HSE06+D3(BJ) run on Br2 Nb1 Te2 (P-1), +4.5% biaxial (001) strain at constant perpendicular cell length finished: calculated bandgap energy = 1.2 eV